DFT results

- Ag2AuSn4 (C2/m, #12), Sn-119 Mossbauer data: DFT-r2SCAN mean isomer shift δ with respect to CaSnO3 or SnO2 2.51 mm/s
- C8H8BrNOTe (C2/c): r²SCAN+rVV10 N 2p PDOS per atom integrated over occupied states 2.9, DOS-weighted average of E − E_VBM over occupied N 2p states -4.54 eV, Te 5s PDOS per atom integrated over occupied states 1.8, DOS-weighted average of E − E_VBM over occupied Te 5s states -10.17 eV, Te 5p PDOS per atom integrated over occupied states 3.2, DOS-weighted average of E − E_VBM over occupied Te 5p states -2.37 eV
- PbTmCuSe3 (Pnma, #62): DFT-r2SCAN m_h* (∥ b) 0.46 mₑ, m_h* (∥ a) 1.5 mₑ, hole effective mass along c 2.3 mₑ
- NaCrTiO4 (Imma, #74): r²SCAN+U formation energy -2.67 eV per atom